Formula & Space group & Functional & Result \\
\hline
TiNbMnFe & P4mm & DFT (r2SCAN) & titanium 3d density of states at the Fermi energy per eV per titanium atom 0.20; niobium 4d density of states at the Fermi energy per eV per niobium atom 0.21; manganese 3d density of states at the Fermi energy per eV per manganese atom 0.23; iron 3d density of states at the Fermi energy per eV per iron atom 0.34 \\
rhombohedral MnCo & No. 166 & DFT (r2SCAN) & manganese 3d density of states at the Fermi energy per eV per manganese atom 0.51; cobalt 3d density of states at the Fermi energy per eV per cobalt atom 0.74 \\
trigonal ScZr$_{3}$C$_{2}$Te$_{2}$ & No. 156 & DFT (r2SCAN) & scandium 3d density of states at the Fermi energy per eV per scandium atom 0.59; zirconium 4d density of states at the Fermi energy per eV per zirconium atom 0.56; carbon 2p density of states at the Fermi energy per eV per carbon atom 0.077; tellurium 5s density of states at the Fermi energy per eV per tellurium atom 0.009; tellurium 5p density of states at the Fermi energy per eV per tellurium atom 0.12 \\
Co2ZnGa2 & P4/mbm & DFT (r2SCAN) & cobalt 3d density of states at the Fermi energy per eV per cobalt atom 0.40; zinc 3d density of states at the Fermi energy per eV per zinc atom 0.005; gallium 4s density of states at the Fermi energy per eV per gallium atom 0.021; gallium 4p density of states at the Fermi energy per eV per gallium atom 0.14 \\
ScFe6Ge6 & Cmcm & DFT (r2SCAN) & scandium 3d density of states at the Fermi energy per eV per scandium atom 0.70; iron 3d density of states at the Fermi energy per eV per iron atom 0.48; germanium 4s density of states at the Fermi energy per eV per germanium atom 0.034; germanium 4p density of states at the Fermi energy per eV per germanium atom 0.15 \\
L21 Au$_{2}$MnIn & - & DFT (r2SCAN) & gold 5d density of states at the Fermi energy per eV per gold atom 0.075; manganese 3d density of states at the Fermi energy per eV per manganese atom 0.43; indium 5s density of states at the Fermi energy per eV per indium atom 0.088; indium 5p density of states at the Fermi energy per eV per indium atom 0.42 \\
tetragonal Au$_{14}$InSn & No. 123 & DFT (r2SCAN) & gold 5d density of states at the Fermi energy per eV per gold atom 0.081; indium 5s density of states at the Fermi energy per eV per indium atom 0.11; indium 5p density of states at the Fermi energy per eV per indium atom 0.38; tin 5s density of states at the Fermi energy per eV per tin atom 0.16; tin 5p density of states at the Fermi energy per eV per tin atom 0.39 \\
tetragonal FeRhIr$_{6}$ & No. 123 & DFT (r2SCAN) & iron 3d density of states at the Fermi energy per eV per iron atom 0.52; rhodium 4d density of states at the Fermi energy per eV per rhodium atom 0.98; iridium 5d density of states at the Fermi energy per eV per iridium atom 0.79 \\